Calculated properties

Mn dopant on the Hf site at the 180° (010) domain wall in orthorhombic Pca2_1 Hf0.5Zr0.5O2 (with the tetragonal pattern reversed and the polar layers in register, which is locally Pbca, cations ordered in planes that alternate along c, charge 0, defect at (0, 0, 0) of the non-polar parent's cell, one defect per 53 Å² of wall) was studied in LDA on r²SCAN+rVV10 geometries (remark: not checked against measurements), where its binding energy of the defect to the domain wall, positive for attraction equals -0.003 eV and its absolute energy difference between the two domains equals 0.002 eV.